| Compound | Space group | Functional | Calculated smallest direct gap [eV] |
|---|---|---|---|
| AlGaN2 (aluminum gallium nitride) | R-3m, No. 166 | mBJ | 4.183 |